Calculated properties

Formula, System, Theory, Remark, Result
CH3C(C)CH2 on Ir(111), -, rev-vdW-DF2, -, "net QTAIM charge on the adsorbate -0.36 e; adsorbate-induced work function change, one adsorbate per 1.03 nm² -0.66 eV; maximum harmonic vibrational wavenumber of the adsorbate 3022 cm⁻¹"
CH3C(CH)NH adsorbed on Si-terminated CoSi2(111), -, rev-vdW-DF2, -, "net QTAIM charge on the adsorbate -1.08 e; adsorbate-induced work function change, one adsorbate per 1.12 nm² -1.10 eV; maximum harmonic vibrational wavenumber of the adsorbate 3412 cm⁻¹"
SiClI on Si-terminated HfSi(210) (b < c < a setting), -, rev-vdW-DF2, -, "net QTAIM charge on the adsorbate -0.69 e; adsorbate-induced work function change, one adsorbate per 1.07 nm² 0.10 eV; maximum harmonic vibrational wavenumber of the adsorbate 335 cm⁻¹"
Al(C2H5)Cp adsorbed on Al-terminated γ-TiAl(110), -, rev-vdW-DF2, "some starts fell apart, so it may be short-lived", "net QTAIM charge on the adsorbate -0.59 e; adsorbate-induced work function change, one adsorbate per 1.37 nm² -0.40 eV; maximum harmonic vibrational wavenumber of the adsorbate 3139 cm⁻¹"
Ru(EtCp)2 adsorbed on α-cristobalite SiO2(101) with 2.4 OSiMe3 and 2.4 OH per nm², "undissociated, 0.61 molecules/nm²", r2SCAN+rVV10, one of several forms of this termination, net atoms-in-molecules (Bader) charge on the adsorbate 0.01 e; adsorption-induced vacuum level shift 0.02 eV
AlMeCl2 adsorbed on bare RuAl(110), "undissociated, 1.00 molecules/nm²", r2SCAN+rVV10, "at best metastable, as a reacted form is lower in r2SCAN+rVV10", net atoms-in-molecules (Bader) charge on the adsorbate -0.07 e; ΔΦ 0.13 eV
"EtSH adsorbed on fluorinated monoclinic HfO2(001), with 7.6 bridging F per nm²", "coverage 0.95 per nm², intact", r2SCAN+rVV10, "one of several forms of this termination; the surface is metastable, as it has a lower form", net atoms-in-molecules (Bader) charge on the adsorbate 0.12 e; adsorption-induced vacuum level shift -0.65 eV
GeH4 precursor or reactant on an unpassivated monoclinic ZrO2(-111) surface, "undissociated, 0.75 molecules/nm²", r2SCAN+rVV10, -, net atoms-in-molecules (Bader) charge on the adsorbate 0.03 e; adsorption-induced vacuum level shift -0.29 eV